First-principles data

- Au<sub>4</sub>Sr (Cmmm): r2SCAN+rVV10 E<sub>f</sub> -0.4 eV atom⁻¹
- β-K<sub>2</sub>SO<sub>4</sub>: HSE06 calculated E<sub>g</sub>^dir 7.37 eV
- Rb3Ga4AsBr12 (I23): r2SCAN+rVV10 average volume per atom 32 Å^3/atom
- ThOS (P4/nmm): r2SCAN mass density 8.68 g/cm³, E<sub>hull</sub> (compound itself excluded from the hull) -103 meV per atom, E<sub>coh</sub> 7.27 eV atom⁻¹; vs measured: density = 8.78 g/cm³ (PbFCl type, X-ray density)
- Pt<sub>2</sub>MgSr<sub>3</sub> (P2<sub>1</sub>/m): r2SCAN+rVV10 calculated band gap 0.0 eV
- NiHf<sub>6</sub>Sb<sub>2</sub> (P-62m): LDA net spin moment 0.0 μ_B/atom
- ordered Sr<sub>0.5</sub>Ca<sub>0.5</sub>I<sub>0.5</sub>Br<sub>1.5</sub> (Pc): HSE06 calculated E<sub>g</sub>^dir 5.23 eV, calculated band gap with SOC 5.01 eV
- Y<sub>2</sub>C<sub>2</sub>O<sub>10</sub>S (P2<sub>1</sub>2<sub>1</sub>2): r2SCAN, static, by perturbation theory largest zero-frequency second-harmonic coefficient d for co-polarized fields 1.01 pm/V, powder average of the second-order non-linear coefficient d at zero frequency 0.74 pm/V
- PbSrS<sub>2</sub> (P4/mmm): r2SCAN electron density-of-states effective mass 0.38 mₑ, m*<sub>e</sub> along the lightest axis 0.14 mₑ, heaviest principal electron mass 0.75 mₑ, energy separation to the next conduction band at the CBM 0.46 eV, hole density-of-states effective mass 0.27 mₑ, m<sub>h</sub>* along the lightest direction 0.17 mₑ
- PtTl<sub>2</sub>Cl<sub>6</sub> (Fm-3m): G₀W₀@r2SCAN (with r2SCAN's spin-orbit coupling added) calculated smallest direct gap from G0W0 with spin-orbit coupling 3.61 eV, calculated G₀W₀+SOC gap difference E<sub>g</sub>(direct) − E<sub>g</sub>(fundamental) 0.12 eV
- Li2CaSi (Pmmn): r2SCAN net spin moment 0.0 μ_B/atom
- Ni<sub>2</sub>Zr<sub>3</sub>Sc (Fmm2): r2SCAN solar-weighted absorptance of a planar surface 36 %, negative of the ratio of the real to the imaginary part of the permittivity at 633 nm 0.33, reflectivity R(λ = 633 nm) 63 %, T<sub>vis</sub> (daylight, 10 nm thick film) 22 %, variation of reflectance R with polarisation at 633 nm 5 points, imaginary part of the interband dielectric function averaged over 800–2500 nm 56.0
- PrPd2Hg4Tl3 (Amm2): PBEsol, Reuss's bound at 300 K PBEsol Reuss bulk modulus K<sub>R</sub> at room temperature 57.3 GPa
- Cd<sub>2</sub>MnP<sub>2</sub> (C2/m): r2SCAN+rVV10 largest local moment 4.34 μ_B, volume magnetization μ<sub>0M</sub> 0.00 T, magnetic energy difference ΔE = E<sub>other</sub> − E<sub>FM</sub> (lowest-energy other order) -18 meV per magnetic atom
- In<sub>2</sub>HgSe<sub>2</sub> (P-6m2): r2SCAN average volume per atom 32 Å^3/atom
- epsilon-VO(PO4) (Cc): G₀W₀@r2SCAN smallest vertical quasi-particle gap at the G₀W₀ level with an r²SCAN reference 3.76 eV, smallest vertical gap minus band gap by single-shot GW on r2SCAN orbitals 0.03 eV